Crystal	Symmetry	Case	Method	Calculated bandgap [eV]
As5P3	P3m1	+2% uniaxial strain along [11-20]	HSE06+D3(BJ)	0.00
Pd7V	#139	-	HISS	0.00
Be3Hg4Se2Te5	#160	-	hybrid DFT (HSE06)	0.33
calcium cyanamide	#166	-	mTASK	5.92
magnesium carbonate	#150	uniaxial [0001] strain of +1%	evGW0@r2SCAN	8.89
CHfV2	#65	-	LAK	0.00
Mo5Nb3	#123	-	hybrid DFT (HSE06)	0.00
Ge3Pd3TaTi2	#38	-	DFT (LDA)	0.00